Simulation summary

Calculations on trigonal MoCu$_2$Al$_6$ (P$\bar{3}$m1) with r²SCAN yield a lattice constant a of 3.953 Å and a lattice constant c of 10.94 Å. Calculations on cubic Ra$_2$ZnTeO$_6$ (Fm$\bar{3}$m) with r²SCAN yield a lattice constant a of 8.281 Å.